{"compound": "WC", "space_group": "P-6m2", "system": "interstitial Cl, most stable site, Cl takes a site of C and pushes that atom out, Cl next to 6 W and 9 C, host C displaced off the lattice sites", "method": "r2SCAN", "Bader charge on Cl [e]": -0.85, "volume of the Cl atom's Bader basin [Å³]": 12.4}
{"compound": "bare Si(111), with adatoms and rest atoms (2×2)", "system": "Cl atom (in BCl2; bonded to B; one of 2 alike) of reacted BCl3 (split into BCl2 (on Si) and Cl (on Si)), coverage 0.65 per nm²", "method": "r2SCAN on r2SCAN+rVV10 geometries", "remark": "the real surface's full reconstruction is left out; other products may be lower", "ground-state q_Bader(Cl) [e]": -0.71}
{"compound": "OH-terminated m-ZrO₂(-111) (4.5 bridging OH nm⁻²)", "system": "Cl atom (in Cl2Hf; bonded to Hf, and to Zr of the surface) of the adsorbed product of the step O-H* + O-HfCl3* → (O)2HfCl2* + HCl (earlier: HfCl4 binds at O-H and loses Cl as HCl), surface concentration Γ = 0.75 nm⁻²", "method": "r2SCAN on r2SCAN+rVV10 geometries", "remark": "the product may have lower forms", "ground-state q_Bader(Cl) [e]": -0.70, "q_Bader(Cl) with the core hole (hole charge included) [e]": 0.04, "adsorbate's uptake of Bader electrons in response to core ionisation (overstates the charge transfer)": 0.23}
{"compound": "bare Au(111)", "system": "Cl atom (bonded to 3 Au of the surface) of the adsorbed product of the step MoO2Cl2 → MoO2Cl* + Cl*, coverage 0.86 per nm²", "method": "r2SCAN on r2SCAN+rVV10 geometries", "remark": "the real surface's full reconstruction is left out; the product may have lower forms", "ground-state q_Bader(Cl) [e]": -0.41, "q_Bader(Cl) with the core hole (hole charge included) [e]": 0.03, "adsorbate's uptake of Bader electrons in response to core ionisation (overstates the charge transfer)": 0.61}
{"compound": "Mo(110)-(2×1) with 0.5 ML of O in threefold hollow sites", "system": "Cl atom (in ClMoO2; bonded to Mo) of the adsorbed product of the step MoO2Cl2 → MoO2Cl* + Cl*, surface concentration Γ = 0.89 nm⁻²", "method": "r2SCAN on r2SCAN+rVV10 geometries", "remark": "the product may have lower forms", "ground-state q_Bader(Cl) [e]": -0.49, "q_Bader(Cl) with the core hole (hole charge included) [e]": 0.04, "adsorbate's uptake of Bader electrons in response to core ionisation (overstates the charge transfer)": 0.79}
{"compound": "SiO₂(101) (α-cristobalite, single SiOH: 4.9 nm⁻²)", "system": "Cl atom (in AlCl; bonded to Al) of the adsorbed product of the step O-H* + O-AlCl2* → (O)2AlCl* + HCl (earlier: AlCl3 monomer binds at O-H and loses Cl as HCl), surface concentration Γ = 0.61 nm⁻²", "method": "r2SCAN on r2SCAN+rVV10 geometries", "remark": "the product may have lower forms", "ground-state q_Bader(Cl) [e]": -0.81, "q_Bader(Cl) with the core hole (hole charge included) [e]": 0.06, "adsorbate's uptake of Bader electrons in response to core ionisation (overstates the charge transfer)": 0.12}
{"compound": "pristine C54 TiSi₂(001)", "system": "Cl atom (bonded to Ti of the surface; one of 2 alike) of reacted SOCl2 (split into S (on Si and Ti), O (on Si and Ti) and 2 × Cl (on Ti)), surface concentration Γ = 0.64 nm⁻²", "method": "r2SCAN on r2SCAN+rVV10 geometries", "remark": "the thin slab distorts; the surface is metastable, as it has a lower form; other products may be lower", "ground-state q_Bader(Cl) [e]": -0.61, "q_Bader(Cl) with the core hole (hole charge included) [e]": -0.01, "adsorbate's uptake of Bader electrons in response to core ionisation (overstates the charge transfer)": 0.46}
{"compound": "wurtzite ZnO(10-10) face after fluorination to 11.9 F atoms per nm²", "system": "Cl atom (in Cl3Ti; bonded to Ti; one of 2 alike) of reacted TiCl4 (split into Cl3Ti (on F, O and Zn) and Cl (on Zn)), surface concentration Γ = 0.75 nm⁻²", "method": "r2SCAN on r2SCAN+rVV10 geometries", "remark": "the surface is metastable, as it has a lower form; other products may be lower", "ground-state q_Bader(Cl) [e]": -0.47, "q_Bader(Cl) with the core hole (hole charge included) [e]": 0.13, "adsorbate's uptake of Bader electrons in response to core ionisation (overstates the charge transfer)": 0.32, "max–min spread in initial-state Cl 2p3/2 chemical shifts among like atoms [eV]": 0.22}
{"compound": "bare monoclinic HfO2(001)", "system": "Cl atom (bonded to Ta, and to Hf of the surface; Cl-Ta 2.41 Å, Cl-surface Hf 2.79 Å) of intact adsorbed TaCl5, coverage 0.95 per nm²", "method": "r2SCAN on r2SCAN+rVV10 geometries", "remark": "the surface is metastable, as it has a lower form; at best metastable, as a reacted form is lower", "ground-state q_Bader(Cl) [e]": -0.59, "q_Bader(Cl) with the core hole (hole charge included) [e]": 0.04, "adsorbate's uptake of Bader electrons in response to core ionisation (overstates the charge transfer)": 0.20}
{"compound": "bare bixbyite In2O3(111)", "system": "Cl atom (bonded to O of the surface) of reacted Cl2 (split into Cl (on O) and Cl (on In)), coverage 0.56 per nm²", "method": "r2SCAN on r2SCAN+rVV10 geometries", "remark": "other products may be lower", "ground-state q_Bader(Cl) [e]": 0.18}
{"compound": "hydroxylated (0001) slab of hexagonal La₂O₃ (OH coverage: 10.0 nm⁻²)", "system": "Cl atom (bonded to 2 La of the surface; accepting 2 H bonds from O) of reacted HCl (split into Cl (on La) and H (on O)), surface concentration Γ = 0.83 nm⁻²", "method": "r2SCAN on r2SCAN+rVV10 geometries", "remark": "one of several forms of this termination; the surface is metastable, as it has a lower form; other products may be lower; a little less sure, as it converged slowly", "q_Bader(Cl) with the core hole (hole charge included) [e]": 0.00, "adsorbate's uptake of Bader electrons in response to core ionisation (overstates the charge transfer)": 0.19}
{"compound": "4H-silicon carbide", "system": "aluminum–chlorine defect pair (AlSi–ClC), 4H polytype, charge +2, on the Si site with 4 C at 1.88 to 1.89 Å and the C site with 4 Si at 1.89 Å, atom: Cl with 3 Si at 2.27 Å and 1 Al at 2.38 Å, part of the defect", "method": "r2SCAN", "Cl Bader charge q (ground state) [e]": -0.95}
{"compound": "Ge(100)-(2×1), with one H on each dimer atom", "system": "Cl atom (in ClFH; bonded to H and F) of reacted ClF3 (split into ClF (on H) and 2 × F (on Ge)), coverage 0.78 per nm²", "method": "r2SCAN on r2SCAN+rVV10 geometries", "remark": "other products may be lower; less sure, as electrons probably drifted into a level that the hole pulls down", "q_Bader(Cl) with the core hole (hole charge included) [e]": 0.41, "adsorbate's uptake of Bader electrons in response to core ionisation (overstates the charge transfer)": 0.51}
{"compound": "chlorinated α-Al2O3(0001), with 5.1 terminal Cl and 5.1 bridging OH per nm²", "system": "surface Cl atom (bonded to Al, and to Zr of the adsorbate; 0.1 Å below the adsorbate-free surface's top heavy atom) beside the adsorbed product of the step O-H* + Zr(NMe2)4 → O-Zr(NMe2)3* + HNMe2, coverage 0.73 per nm²", "method": "r2SCAN on r2SCAN+rVV10 geometries", "remark": "the product may have lower forms", "ground-state q_Bader(Cl) [e]": -0.76, "q_Bader(Cl) with the core hole (hole charge included) [e]": -0.02}
{"compound": "GaN(10-10), with one OH on each top Ga and one H on each top N", "system": "Cl atom (bonded to Ga of the surface; accepting an H bond from O) of reacted SiMe3Cl (split into C3H10OSi (with OH from the slab, with no bond to the surface) and Cl (on Ga)), coverage 1.01 per nm²", "method": "r2SCAN on r2SCAN+rVV10 geometries", "remark": "other products may be lower", "ground-state q_Bader(Cl) [e]": -0.63, "q_Bader(Cl) with the core hole (hole charge included) [e]": 0.08, "adsorbate's uptake of Bader electrons in response to core ionisation (overstates the charge transfer)": 0.25}
{"compound": "Al(111) (clean surface)", "system": "Cl atom (bonded to Ta; Cl-Ta 2.37 Å) of intact adsorbed TaCl5, surface concentration Γ = 0.91 nm⁻²", "method": "r2SCAN on r2SCAN+rVV10 geometries", "ground-state q_Bader(Cl) [e]": -0.55}
{"compound": "Ta(110) (clean surface)", "system": "Cl atom (bonded to 3 Ta of the surface; one of 3 alike) of reacted SiCl4 (split into ClSi (on Ta) and 3 × Cl (on Ta)), surface concentration Γ = 0.81 nm⁻²", "method": "r2SCAN on r2SCAN+rVV10 geometries", "remark": "other products may be lower", "ground-state q_Bader(Cl) [e]": -0.70, "q_Bader(Cl) with the core hole (hole charge included) [e]": -0.15, "adsorbate's uptake of Bader electrons in response to core ionisation (overstates the charge transfer)": 0.53, "max–min spread in initial-state Cl 2p3/2 chemical shifts among like atoms [eV]": 0.13}
{"compound": "p(2×2)-O/Ir(111) (0.25 ML, fcc hollow)", "system": "Cl atom (in Cl4Nb; bonded to Nb) of reacted NbCl5 (split into Cl4Nb (on Ir and O) and Cl (on Ir)), surface concentration Γ = 0.98 nm⁻²", "method": "r2SCAN on r2SCAN+rVV10 geometries", "remark": "other products may be lower", "ground-state q_Bader(Cl) [e]": -0.52, "q_Bader(Cl) with the core hole (hole charge included) [e]": 0.04, "adsorbate's uptake of Bader electrons in response to core ionisation (overstates the charge transfer)": 0.84}
{"compound": "W(110) (clean surface)", "system": "Cl atom (bonded to Si; one of 2 alike) of intact adsorbed Si2Cl6, surface concentration Γ = 0.88 nm⁻²", "method": "r2SCAN on r2SCAN+rVV10 geometries", "remark": "at best metastable, as a reacted form is lower", "ground-state q_Bader(Cl) [e]": -0.72}
{"compound": "Ru(0001)-(2×2) with 0.25 ML of O in hcp sites", "system": "Cl atom (bonded to W; one of 2 alike) of intact adsorbed WOCl4, surface concentration Γ = 0.99 nm⁻²", "method": "r2SCAN on r2SCAN+rVV10 geometries", "remark": "at best metastable, as a reacted form is lower", "ground-state q_Bader(Cl) [e]": -0.48, "q_Bader(Cl) with the core hole (hole charge included) [e]": 0.07, "adsorbate's uptake of Bader electrons in response to core ionisation (overstates the charge transfer)": 0.70}